First-principles data

crystal, symmetry, case, method, result
NaRuWO₆, "P2₁, #4", -, r2SCAN+U, total magnetic moment per atom 0.0 μB per atom
TlWSbO₆, "Ima2, #46", temperature: 1200, "PET-MAD, by heating in classical dynamics", "T_s (first symmetry-changing transition of the MD-averaged structure, universal ML potential) 712 K"
cobalt hexafluorozirconate, "Pmmm, #47", -, r2SCAN+U, total magnetic moment per atom 0.0 μB per atom
TlPo₂O₆, "Immm, #71", -, "the learned potential PET-MAD, at its own relaxed structure and not DFT's", volume after relaxation with a machine learning potential 13.09 Å3/atom; MLIP formation energy (MLIP-relaxed structures) -0.854 eV/atom
Na2SnS3, Cc, -, r²SCAN, computed band gap 2.5 eV
MnNb₃O₆, "Immm, #71", -, GGA-PBE, density 5.98 g/cm3; energy relative to the most stable decomposition products 94 meV atom⁻¹; atomisation energy per atom 6.55 eV/atom; DOS at the Fermi level 0.39 per eV per atom
Mn₂WF₇, "P-1, #2", -, r2SCAN with spin-orbit coupling in second variation, r2SCAN m_orb at the site with the largest local moment 0.002 Bohr magnetons
Y₂Mg₇S₁₀, "P-1, #2", -, "r2SCAN, on the structure from HSE06", optical relative permittivity at the r²SCAN level 5.22
SrReF6, Fm-3m, -, r²SCAN, maximum spin polarization of the current over all directions 0.0 %; maximum altermagnetic splitting ΔE_max 0.00 eV; average AM spin splitting 0.000 eV
Li₂YbSn, "Fm-3m, #225", -, r²SCAN, total magnetic moment per atom 0.0 μB per atom
KAgPbF₆, "R3, #146", -, HSE, computed E_g (direct) 1.75 eV
MnCoSb2, P-3m1, transition: Curie, "PBE linear response, mean field", mean-field T_C from linear-response exchange parameters 476 K
lutetium oxyfluoride, "P4/nmm, #129", -, r²SCAN, electronic contribution to the dielectric constant from r2SCAN 3.25
Y₂Ni₃Ir, "R-3m, #166", -, r²SCAN, volume per atom 16 Å3/atom
Na₂FeO₃, "C2/m, #12", -, r²SCAN, total magnetic moment per atom 0.0 μB per atom
NaTlF4, I41/amd, -, r2SCAN+rVV10, shear modulus μ 30 GPa; E 80 GPa